DFT results

[MACE-MPA-0+D3(BJ) (machine-learned potential)] Mg₂Al₃GaO₈ (R3̄m): volume = 10 Å3/atom
[PBEsol+D3(BJ)] MgCu₂GeTe₄ (I4̄2m), (001) in-plane biaxial strain of +3%: volume = 27 Å3/atom
[hybrid DFT (HSE06)] TiNb₂Al₉ (Fmmm): volume = 16 Å3/atom
[DFT (r2SCAN)] KBaSb (P63/mmc): volume = 39 Å3/atom
[rSCAN] BaSrAuSb (F-43m): volume = 33 Å3/atom
[DFT (r2SCAN)] SnVGe₂ (Pmc2₁): volume = 20 Å3/atom
[DFT-LDA] Ni6InSb (P-6m2): volume = 12 Å3/atom
[r2SCAN+rVV10] LaPdGe (I4₁md): volume = 23 Å3/atom
[DFT (r2SCAN)] Li2HgSiSe4 (I-4): volume = 24 Å3/atom
[rSCAN] Ca₄As₂HBr (R3̄m): volume = 26 Å3/atom
[DFT-LDA] ordered Cs₀.₅Rb₀.₅I (P4/mmm): volume = 41 Å3/atom
[PET-MAD-S 1.6+D3(BJ) (machine-learned potential)] BeZn₃SeS₃ (Pmm2): volume = 19 Å3/atom